Computed values

With PET-MAD-S 1.6 (machine-learned potential), we obtain for orthorhombic Sr2LiAuP2 (space group Pmm2, No. 25) a lowest zone-center optical phonon frequency (negative if imaginary) of 41.43 cm⁻¹.
Calculations on trigonal NaLi2LaP2 (space group P-3m1, No. 164) with r2SCAN meta-GGA yield an a of 4.320 Å, a unit-cell parameter c of 7.078 Å, a ρ_calc of 3.451 g cm⁻³ and an average nearest-neighbor distance of 2.686 Å.
Calculations on trigonal Ni2PdIn2 (space group P3m1, No. 156) with PET-OMat-S (machine-learned potential) yield a lowest zone-center optical phonon frequency (negative if imaginary) of 55.20 cm⁻¹.
Calculations on monoclinic Ta2MoWSi2C6 (space group Cm, No. 8) (+1.2% biaxial strain in the (001) plane) with r2SCAN meta-GGA yield a calculated bandgap energy of 0.00 eV.
Calculations on tetragonal Mo2Co5NiAl4 (space group I4/mmm, No. 139) with DFT (PBEsol) yield a B0 of 218 GPa.
Calculations on pre-perovskite PbTiO3 (space group I4/m) with DFT (PBEsol) yield a calculated bandgap energy of 2.12 eV.
With HSE06 hybrid DFT, we obtain for trigonal Ge3S2Te4 (space group P3m1, No. 156) a calculated bandgap energy of 0.00 eV.
Calculations on trigonal Ba2CN2H2 (space group P-3m1, No. 164) with DFT (PBEsol) (remark: doubtful: two programs disagree under PBEsol) yield an orientationally averaged effective hole mass (harmonic average) of 1.260 m₀.
With r2SCAN+D3(BJ), we obtain for rhombohedral SnGe3P4 (space group R-3m, No. 166) a total-energy difference E − E(ordered C2/m) of 5.903 meV/atom.
Calculations on tetragonal AuCu2S2 (space group I4/mmm, No. 139) with rev-vdW-DF2 yield a volume per atom of 17.1 Å³ per atom.
With vdW-DF-C09, we obtain for rhombohedral Ga3B4N6As (space group R3m, No. 160) (on the lattice of Al3B4N6As) a calculated bandgap energy of 0.00 eV.
Calculations on orthorhombic RhCo3Ni2 (space group Amm2, No. 38) (+2.4% biaxial strain in the (001) plane) with DFT (PBEsol) yield a maximum distance from Ni to its first-shell neighbors of 2.651 Å and a strain perpendicular to the (001) plane of -1.896 %.
With HSE06 hybrid DFT, we obtain for hexagonal Pd2AgCu2In (space group P-6m2, No. 187) a mean density of states in a window of roughly ±0.2 eV centred on EF of 0.246 states/eV per atom.
Calculations on zircon-type ZrSiO4 with B1WC yield a calculated min. direct gap of 6.577 eV.
Calculations on cubic NpAl3 (space group Pm-3m, No. 221) (+3% uniaxial strain along [110]) with DFT (PBEsol) (remark: not the ground state) yield a lowest zone-center optical phonon frequency (negative if imaginary) of 170.6 cm⁻¹.
With RS-DDH, we obtain for monoclinic B7N2P2As3 (space group Cm, No. 8) a calculated min. direct gap of 1.764 eV.